HSE06 on r2SCAN geometries gives an O atom (neighbours Zn at 1.88 Å (which has 3 O), Zn at 2.01 Å (5 O), Zn at 2.12 Å (4 O), In at 2.16 Å (5 O); 2.63 Å from the defect) at interstitial H (charge 0; as H on metal; nearest metals Zn at 1.7 Å, In at 2.2 Å, Zn at 2.3 Å, Zn at 2.7 Å and In at 3.2 Å) in amorphous In-Zn oxide (In:Zn = 1:2) (remark: a learned potential made the glass; the structure isn't a minimum in HSE06; this form is never the stable one in HSE06) a s-channel spin population in the atom's projector augmented-wave sphere of 0.002 electrons and a p component of the local spin magnetization in the PAW sphere of 0.105 electrons. DFT (r2SCAN) gives an In atom (neighbours O at 2.07, 2.09, 2.12, 2.17 and 2.28 Å; nearest metal Zn at 3.08 Å; 7.76 Å from the defect) at an O vacancy (charge +1; the missing O was bonded to 2 In, 1 Ga and 1 Zn; nearest metals Ga at 1.9 Å, Zn at 2.4 Å, In at 2.7 Å, In at 2.8 Å and Zn at 3.4 Å) in low-density amorphous InGaZnO4 (4.75 g/cm³) (remark: a learned potential made the glass; this form is never the stable one in HSE06) a s-channel spin population in the atom's projector augmented-wave sphere of 0.002 electrons, a p component of the local spin magnetization in the PAW sphere of 0.000 electrons and a local d spin magnetization in the PAW sphere of 0.000 electrons.